Computed values

With r2SCAN, we obtain for KAlTe2 (I4/mcm) a bulk modulus B_0 of 21 GPa.
Calculations on Ba6Ni5O15 (R32) (+1% biaxial strain in the (10-10) plane) with r2SCAN yield an atomic volume of 14 Å^3/atom.
With evGW0@r²SCAN, we obtain for CsPbBr3 (R-3c) a calculated VBM–CBM gap of 3.5 eV.
Calculations on Pd3Te8 (R-3) with PBEsol+DMFT yield a largest lasting magnetic moment of any d shell in the paramagnetic regime of 0.033 μ_B, a largest instantaneous d-shell moment m_inst of 0.792 μ_B and a mass enhancement m*/m of 1.020.
With r²SCAN+rVV10, we obtain for ScGeSbSe4 (R3m) (biaxial ε_∥ = +1.6%, (0001) plane) a unit-cell parameter a of 3.963 Å, a cell parameter along the c axis of 39.29 Å, a mass per unit volume of 5.175 g/cc, an average nearest-neighbour interatomic distance of 2.702 Å, a d_min(Sb–first shell) of 2.753 Å and a longest center-to-vertex distance in the Sb coordination polyhedron of 3.083 Å.
Calculations on MnSiN2 (P63/mmc) (cell parameters taken from MnCN2) with r2SCAN yield a density of electronic states g(E) within roughly 0.2 eV on either side of the Fermi level of 0.335 states/eV per atom and a maximum site-projected spin moment of 3.371 μ_B.
Calculations on MgAgGaTe3 (Cm) with TASK (remark: doubtful) yield a CBM effective mass of 0.29 m0.
With PBEsol, we obtain for Mg4ZnS5 (R3m) (on the lattice of Mg4ZnSe5) an elastic stiffness c33 of 69.97 GPa, an elastic stiffness c44 of 18.57 GPa, a Poisson's ratio (Voigt–Reuss–Hill average) of 0.220, a polycrystalline P-wave velocity of 5.288 km s⁻¹, a transverse acoustic velocity v_T in polycrystalline form of 3.169 km s⁻¹ and a Debye temperature from elastic constants of 355.2 K.